Within HISS+SOC, MnP-type PdGe is found to have a calculated energy band gap of 0.00 eV. beta-cristobalite-type GeO2 (I-42d, tetragonal) was studied in optB88-vdW, where its calculated energy band gap equals 3.87 eV. As measured, GeO2 (rutile, P42/mnm) has a band gap of 4.68 eV. Sr2Ag2PBi (P3m1, trigonal) was studied in HSE06, where its calculated energy band gap equals 0.00 eV. AgCuCoSn (Pmmm) was studied in OFR2, where its calculated energy band gap equals 0.00 eV. L12 TaRh3 (Pm-3m) was studied in HSE06, where its calculated energy band gap equals 0.00 eV. Within M06-SX, MgPt2Si2 (Cmcm, orthorhombic) is found to have a calculated energy band gap of 0.00 eV. LuTi2Ir2 (I4/mmm) was studied in HSE06, where its calculated energy band gap equals 0.00 eV. Within HSE06, LaGaTeSe (Pm, monoclinic) ((4+4) SL) is found to have a calculated energy band gap of 1.79 eV. Within r2SCAN, PdPtSi (P4/mmm, tetragonal) ((2+2) SL) is found to have a calculated energy band gap of 0.00 eV. Within r2SCAN, a two-dimensional crystal of SnZnS2 (two monolayers in the same orientation, sulfur above sulfur) is found to have a calculated energy band gap of 0.00 eV. RbKH2S2O6 (P1, triclinic) ((1+1) SL) was studied in HSE06, where its calculated energy band gap equals 6.43 eV. Within revTPSS, LaCl2I (P21/m, monoclinic) is found to have a calculated energy band gap of 2.94 eV.